Formula  Space group  Theory  Remark  Result
ilmenite TiSnO3  -  G0W0 with the Wannier-Mott model (from r2SCAN)  with the binding by the Wannier-Mott model  lowest direct exciton energy (G0W0+BSE) 2.79 eV
Ac4O3I4  Pmm2, orthorhombic  G0W0 with the Bethe-Salpeter equation (from r2SCAN)  -  lowest direct exciton energy (G0W0+BSE) 1.51 eV; theoretical exciton binding energy Eb accounted for in the optical band gap 0.26 eV
Lu15IrO24  R-3, rhombohedral  G0W0 with the Bethe-Salpeter equation (from r2SCAN)  -  lowest direct exciton energy (G0W0+BSE) 2.49 eV
HfTiO4  P-1, triclinic  G0W0 with the Bethe-Salpeter equation (from r2SCAN)  -  lowest direct exciton energy (G0W0+BSE) 4.40 eV; theoretical exciton binding energy Eb accounted for in the optical band gap 0.92 eV